* Ba2SnTiO6 (space group P4/mmm, tetragonal): PBE density 6.462 g/cm³, nearest-neighbor distance averaged over all atoms 2.194 Å, lattice parameter a 5.792 Å, c-axis lattice parameter 4.115 Å, average distance from the Ba site to its 12 nearest neighbors 2.901 Å